First-principles data

Task: estimate the optB88-vdW result for Ni3PtGeSi3 (space group Pm) (remark: doubtful: it includes the strain energy of another functional's geometry).
Answer: mixing enthalpy with respect to Pm Ni4GeSi3 and Pm Pt4GeSi3 -1.626 meV/atom